## zinc-blende ZnS (F-43m), Ag on Zn's site next to interstitial H, charge 0, C3v symmetry
HSE06 at r2SCAN's lattice results
bond length H-S (at the defect, 64-site cell, one k-point): 1.356 Å